First-principles data

When wurtzite ZnO (P63mc) is calculated with r2SCAN+rVV10, the r2SCAN+rVV10 work of adhesion Wad with Pt(111) is 1.75 J m-2, the interface energy with Pt(111) (r2SCAN+rVV10) is 1.66 J m-2 and the adhesion-to-cohesion ratio for contact with platinum (111) at the r²SCAN-rVV10 level is 0.41.